Computed values

When monoclinic NaHF (C2/m) is calculated with DFT-r2SCAN, the formation enthalpy is -1.91 eV/atom.
We ran DFT-r2SCAN on trigonal CsCu3Se2 (P-3m1) and found that its formation enthalpy is -0.53 eV/atom.
We ran DFT-PBEsol on orthorhombic K2AuBrCl3 (Amm2) and found that its formation enthalpy is -1.26 eV/atom.
We ran r2SCAN+D3(BJ) on tetragonal lithium tetrafluoroaurate (I4/mcm) and found that its formation enthalpy is -1.87 eV/atom.
We ran PET-OMAD-S (machine-learned potential) on cubic Mg4LaY (F-43m) and found that its formation enthalpy is -0.08 eV/atom.
When hexagonal AlIn2As3 (P6_322) is calculated with DFT-r2SCAN, the formation enthalpy is -0.11 eV/atom.
When orthorhombic InGaGe2O7 (Imma) is calculated with DFT (LDA), the formation enthalpy is -1.91 eV/atom.
When tetragonal MgLa2Y (I-4m2) is calculated with r2SCAN+SOC, the formation enthalpy is 0.01 eV/atom.